Task: estimate the GGA-PBEsol result for a (11-20) film of potassium rhodium fluoride (KRhF6) (film thickness ~8 Å).
Answer: average DOS within approximately ±0.2 eV of the Fermi level 0.928 states/eV per atom, spin polarisation in the vicinity of the Fermi level -100 % and maximum site-projected spin moment 1.025 Bohr magnetons

Task: estimate the N12 result for the (001) surface of ScPd4Au5 (P-1) (18.2 Å film).
Answer: average DOS within approximately ±0.2 eV of the Fermi level 0.337 states/eV per atom

Q: What does HSE give for a sheet of CoSeS (P3m1, no. 156) (N = 3 layers)?
A: The average DOS within approximately ±0.2 eV of the Fermi level is 0.364 states/eV per atom.

Task: estimate the HSE12s result for the (11-20) surface of IrRh2Ni2Al5 (R3m) (8.3 Å film).
Answer: average DOS within approximately ±0.2 eV of the Fermi level 0.338 states/eV per atom